Computed values

At the rev-vdW-DF2 level, C2H5-precovered Ru(0001) (3.9 C2H5 per nm²) with adsorbed RuCl2(CO)3 (supercell area of 1.02 nm²) (remark: this method missed its lab check on clean surfaces; an adsorbed state may be short-lived; it may split as it lands) shows a change in adsorption energy relative to the clean surface (positive = weaker binding) of 0.56 eV.